DFT results

orthorhombic La2Zn5Al3 (space group No. 72) by r2SCAN → shear elastic modulus 50.1 GPa, modulus of elasticity in tension 124 GPa, Poisson's ratio 0.23, calculated density 5.75 g/cc, bulk modulus B 77.6 GPa, universal anisotropy factor A_U 0.31
Na5NpSe6 (space group C2/m) by r2SCAN+rVV10 → abs(m_spin) on Np (SOC) 1.88 μB, abs(m_spin) on Se (SOC) 0.23 μB
monoclinic BiNbO4 (space group No. 15) by r2SCAN → elastic constant C46 -11.6 GPa
tetragonal V3Mn2Ni (space group No. 123) by r2SCAN → computed electronic band gap 0.00 eV